Calculated properties

Calculations on CuBr (110) (F-43m) on an AlInP2 (100) (P-4m2) [zincblende (110)] substrate, lattice match 3 with r²SCAN+rVV10 yield a work of separation per unit interface area of 0.91 J m-2, a minimum film–substrate interatomic distance of 2.15 Å and an interfacial dipole of -0.55 eV.

With HSE06 + SOC, we obtain for In0.375Ga0.625As0.5P0.5/Al0.4375Ga0.5625As on GaAs(110) a conduction band discontinuity ΔEc (positive if higher in Al0.4375Ga0.5625As) of 0.384 eV, a valence band discontinuity ΔEv (positive if higher in In0.375Ga0.625As0.5P0.5) of 0.098 eV, a computed Eg(In0.375Ga0.625As0.5P0.5) of 1.439 eV and a computed Eg(Al0.4375Ga0.5625As) of 1.921 eV.

With r²SCAN+rVV10, we obtain for CoSi (111) (P2_13) on an Ag3PS4 (110) (Pmn2_1) substrate (remark: this method failed a lab check: work of separation) a work of separation per unit area of 1.87 J m-2.

With r2SCAN, we obtain for BP (001) contacted by ZrSi a specific interface energy γi of 1.26 J m-2.